Computed values

| Compound | Symmetry | Case | Functional | Remark | Isotropic ²⁷Al hyperfine coupling a [MHz] | Axial ²⁷Al hyperfine coupling b (A∥ = a + 2b) [MHz] |
|---|---|---|---|---|---|---|
| 2H-AlN | - | substitutional Ta on the Al site (TaAl), charge +1, spin 1/2, about Cs symmetry, nucleus: Al with 4 N at 1.86 to 1.93 Å, 2.99 Å from the atom with the most spin, mean of 2 alike | DD-PBE0 on HSE06 geometries | the isotropic part lacks core polarization | 7.50 | 0.47 |
| alpha-Al$_2$O$_3$ | R$\bar{3}$c | substitutional Hf on the Al site neighboring H at an interstitial site (Hf$_\text{Al}$–H$_\text{i}$), charge -1, spin 1/2, about C1 symmetry, nucleus: Al with 6 O at 1.84 to 2.00 Å, 3.45 Å from the atom with the most spin | HSE06 hybrid DFT | the isotropic part lacks core polarization | 13.5 | 0.69 |